Calculated properties

Formula & Symmetry & Case & Functional & Remark & Result \\
\hline
tetragonal Hf$_{4}$NiAl & P4/mcc, tetragonal & (101) surface plane, 6.1 Å thick & PBEsol & - & work function 3.88 eV \\
SnTe2 & P63mc & Bi substituting for Sn, 1 in 8 & r2SCAN+D3(BJ) & - & density of states within about 0.4 eV of the Fermi level 0.496 states/eV per atom \\
stannite-type Cu2HgSnTe4 & - & Re substituting for Hg, 1 in 4 & r2SCAN & - & substitution energy 2.87 eV \\
tetragonal Ti$_{3}$MoCo$_{2}$ & P4/mmm, tetragonal & (101) surface plane, 11.4 Å thick & HISS & doubtful: it includes the strain energy of another functional's geometry & surface energy 2.73 J/m2 \\
monoclinic Pt$_{4}$S$_{2}$Se$_{3}$Te$_{3}$ & Pm, monoclinic & - & optB86b-vdW & doubtful: it includes the strain energy of another functional's geometry & formation energy -0.37 eV/atom \\
cubic ScCuZnAl & F-43m, cubic & yttrium at the scandium position, 1 out of 8 & SOGGA & - & density of states within about 0.4 eV of the Fermi level 0.292 states/eV per atom \\
EuPO4 & P21/c & neutral O vacancy (site 4 of 4), 24-atom cell & PBEsol & - & density of states within about 0.4 eV of the Fermi level 1.370 states/eV per atom; spin polarisation near the Fermi level 99.71 %; net spin moment of the cell 26 μB; largest spin moment on one atom 6.290 μB \\
monoclinic Ga$_{3}$AlSeTe$_{5}$ & Cm, monoclinic & sulfur at the selenium position, 1 out of 5 & LDA & doubtful: it includes the strain energy of another functional's geometry & substitution energy -0.33 eV \\
orthorhombic ZrNbO$_{4}$F & P222$_{1}$, orthorhombic & nitrogen at the oxygen position (next to 1 Nb), 1 out of 16 & r2SCAN+D3(BJ)-ATM & - & substitution energy 5.27 eV \\
orthorhombic Ru$_{3}$Rh$_{2}$CoAl$_{6}$ & Immm, orthorhombic & (001) surface plane, 18.8 Å thick & MACE-MPA-0 (machine-learned potential) & - & surface energy 2.18 J/m2 \\
MgZrRh & P4/nmm & Pb substituting for Mg, 1 in 18 & LDA & doubtful: it includes the strain energy of another functional's geometry & substitution energy 0.36 eV \\
trigonal MgPb$_{2}$Se$_{3}$ & P-3m1, trigonal & (10-10) surface plane, 3.6 Å thick & HSE06 & - & electron affinity 3.54 eV \\
cubic Ni$_{4}$AuIn & F-43m, cubic & tin at the gold position, 1 out of 4 & r2SCAN+SOC & not the ground state; doubtful & density of states within about 0.4 eV of the Fermi level 1.018 states/eV per atom \\
BaPdCuSi & R3m & (11-20) surface, 4.2 Å film & MS1 & - & work function 2.75 eV \\
triclinic InSb$_{2}$Se & P-1, triclinic & (010) surface plane, 14.0 Å thick & r2SCAN & - & ionization energy 4.93 eV \\
tetragonal Au$_{4}$SiO$_{4}$ & P4$_{2}$/n, tetragonal & - & PBEsol & doubtful: two programs disagree under PBEsol & formation energy -0.68 eV/atom \\